indium monotelluride (space group P6_3/mmc), nanosheet, 1 monolayer; LDA; EA: 4.2 eV
Cl4MnNa2 (space group Pbam), (010) facet, 5.9 Å thick; BLYP; EA: 3.0 eV
O6SnSr2Zr (space group I4/m), (100) facet, 8.7 Å thick; PBE; EA: 3.4 eV
antimony triselenide, nanosheet; PBE+D3; EA: 4.5 eV
WSSe (space group R3m), sheet, 3 layers; LAK (remark: doubtful); EA: 3.2 eV
ferroelectric LiNbO3 (space group R3c), (11-20) surface, 7.7 Å film; optB88-vdW; EA: 4.5 eV; vs experiment: LiNbO3 (R3c): electron affinity = 1.5 eV
Bi3SbTe6 (space group Cm), nanosheet, layer count 2; r²SCAN+D4 (remark: doubtful); EA: 4.3 eV
Mg3O4Zn (space group C2/m), (010) facet, 4.5 Å thick; RPBE; EA: 3.4 eV
marcasite-type osmium diphosphide (space group Pnnm), (010) facet, 8.8 Å thick; WC; EA: 5.2 eV
β-silicon nitride (space group P6_3/m), (0001) facet, 7.3 Å thick; PBEsol; EA: 3.9 eV; vs experiment: Si3N4 (amorphous): electron affinity = 2.1 eV
Ga2TeSe, sheet; PBEsol (remark: doubtful); EA: 3.8 eV
MgO2Zn (space group R-3m), (10-10) facet, 5.2 Å thick; PBEsol+D3; EA: 3.2 eV
Pb4S2SeTe (space group C2/m), (100) surface, 7.0 Å film; PW91; EA: 4.7 eV
alpha-lead(II) fluoride (space group Pnma), (001) facet, 11.5 Å thick; PBE; EA: 2.1 eV
magnesium orthostannate (space group Pbam), (010) facet, 14.7 Å thick; LAK; EA: 3.3 eV
wurtzite tin carbide, (11-20) facet, 8.9-Å-thick slab passivated with hydrogen; PBE; EA: 2.4 eV